Simulation summary

compound, symmetry, theory, remark, highest zone-center phonon [cm⁻¹]
Ba3LaO4, Pmn21, DFT (PBEsol), without LO-TO splitting, 426
Sn2Pd2La, C2/m, vdW-DF-C09, without LO-TO splitting, 214
Ga2Mo2Ti, P4/mbm, DFT (PBEsol), without LO-TO splitting, 332
Sc2NS, P6_3/mmc, PET-MAD-S 1.6 (machine-learned potential), without LO-TO splitting, 449
Cr2Ta2C3, C2/m, DFT (PBEsol), without LO-TO splitting, 780
CoFeVTi, F-43m, SevenNet-0 (machine-learned potential), without LO-TO splitting, 207
Zn2Ni2Ge, P-3m1, MACE-MPA-0 (machine-learned potential), without LO-TO splitting, 239
copper niobate, P-1, DFT (PBEsol), not the ground state; without LO-TO splitting, 845
Pd5Au, Cmmm, EAM (force field), without LO-TO splitting, 198
RhTi2Si2, C2/m, PET-OMat-S (machine-learned potential), without LO-TO splitting, 476
Ru2Ni3Cu2, R3m, DFT (PBEsol), without LO-TO splitting, 291
Al4CoY2Ge2, I4/mmm, SevenNet-0 (machine-learned potential), without LO-TO splitting, 326
ZnHg2Cd2Te5, I-4m2, DFT (PBEsol), without LO-TO splitting, 172
scandium niobate, C2/c, MACE-MPA-0 (machine-learned potential), without LO-TO splitting, 778
CrMo8W2, C2/m, MACE-MPA-0 (machine-learned potential), without LO-TO splitting, 249
Ag2RuSc3, P4/mmm, DFT (PBEsol), without LO-TO splitting, 295
Au8Ni, I4/mmm, MACE-MPA-0 (machine-learned potential), without LO-TO splitting, 132
BiRuAs, P2_1/c, DFT (PBEsol), without LO-TO splitting, 301
Hg2CdSSe2, Cmc2_1, DFT (PBEsol), without LO-TO splitting, 271
AgFeZr4, P4/mcc, PET-OMat-S (machine-learned potential), without LO-TO splitting, 256
SrCaAg3, Cmcm, PET-MAD-S 1.6 (machine-learned potential), without LO-TO splitting, 178
ScAgSnS3, Cmcm, DFT (PBEsol), without LO-TO splitting, 339
GaB2P2Sb, P3m1, PET-MAD-S 1.6 (machine-learned potential), without LO-TO splitting, 737
CuNi2Ru2, I4/mmm, DFT (PBEsol), without LO-TO splitting, 283
ZnCu2AuY4, R-3m, PET-OMAD-S (machine-learned potential), without LO-TO splitting, 164
MgRh2, P63/mmc, PET-OMAD-S (machine-learned potential), without LO-TO splitting, 330
IrKCs2F6, Fm-3m, PET-MAD-S 1.6 (machine-learned potential), without LO-TO splitting, 544
NiCo2, I4_1/amd, PET-OMat-S (machine-learned potential), without LO-TO splitting, 260
TcSrO3, C2/m, DFT (PBEsol), without LO-TO splitting, 788
Hf2MgC, R3m, DFT (PBEsol), without LO-TO splitting, 611
W3Nb4, R-3m, MACE-MPA-0 (machine-learned potential), without LO-TO splitting, 241
In3Zr3Sc, P6_3/m, DFT (PBEsol), without LO-TO splitting, 200